DFT results

Task: estimate the transition-state theory on ωB97M-V//r2SCAN+rVV10 result for the reaction O-H* + Hf(MeCp)2Me2 → O-Hf(MeCp)2Me* + CH4 (Hf(MeCp)2Me2 = dimethylbis(methylcyclopentadienyl)hafnium) at a full inhibitor layer of bis(dimethylamino)dimethylsilane (bound by SiMe2(NMe2)2 + H* → SiC4H12N* + C2H7N; 2.1 per nm²), less one molecule per cell, on amorphous SiO₂ surface with an OH density of 4.1 nm⁻² (lateral cell area 1.45 nm², under 10 Pa of gas) (remark: not checked against measurements; one patch of a glass that a learned potential made; the reference layer relaxed to a lower form; the slab has a lower form; with estimated vibrations).
Answer: log10 of the net rate per site in s⁻¹, ignoring competing reactions (150 °C) -1.8, log10 of the net rate per site in s⁻¹, ignoring competing reactions (250 °C) -2.0 and log10 of the net rate per site in s⁻¹, ignoring competing reactions (350 °C) -2.1

Task: estimate the transition-state theory on optB88-vdW//r2SCAN+rVV10 result for the reaction [C6H5S]* + Mo(CO)6 → [C6H5S]Mo(CO)5* + CO at a full inhibitor layer of benzenethiol (bound by PhSH + NH2* → C6H5S* + NH3; 3.4 per nm²), less one molecule per cell, on a-Si₃N₄ with 4.3 NH₂/nm² and 4.3 NH/nm² (lateral cell area 1.16 nm², under 10 Pa of gas) (remark: not checked against measurements; from a constrained structure, not a true saddle; its edge-sharing tetrahedra may be unusually reactive; one patch of a glass that a learned potential made; the slab has a lower form; with estimated vibrations).
Answer: log10 of the net rate per site in s⁻¹, ignoring competing reactions (150 °C) -20.6, log10 of the net rate per site in s⁻¹, ignoring competing reactions (250 °C) -16.8 and log10 of the net rate per site in s⁻¹, ignoring competing reactions (350 °C) -14.2